Calculated properties

Cu5Zn6 [Immm]
functional: r2SCAN
D(E_F): 0.29 per eV per atom